{"formula": "Ge-on-Ga substitutional defect near the amorphous Al2O3/amorphous InGa3Zn2O8 heterointerface", "case": "0.6 Å into the amorphous InGa3Zn2O8 from interface 1, at a site bonded to 4 O", "xc": "HSE06", "remark": "one site in one model; one charge is only metastable; this method missed its lab check; includes rebonding", "vertical defect level above the valence band edge of amorphous InGa3Zn2O8, charge state 0 to +1 [eV]": 1.89, "ionic relaxation energy in charge state +1 after a vertical transition from charge state 0 [eV]": 2.27, "ΔQ (+1/0) [amu^½ Å]": 6.3}
{"formula": "N-on-O substitutional defect near the amorphous HfO2/amorphous InGa3Zn2O8 heterointerface", "case": "2.3 Å into the amorphous InGa3Zn2O8 from interface 1, at a site bonded to 2 Ga + 1 In", "xc": "HSE06", "remark": "one site in one model; a metastable level; the glass itself may hold the carrier; includes a wider rearrangement of the stack; not converged with the cell's size; this method missed its lab check; includes rebonding", "vertical defect level above the valence band edge of amorphous InGa3Zn2O8, charge state +1 to +2 [eV]": 0.33, "ionic relaxation energy in charge state +2 after a vertical transition from charge state +1 [eV]": 1.74, "ΔQ (+2/+1) [amu^½ Å]": 25.4}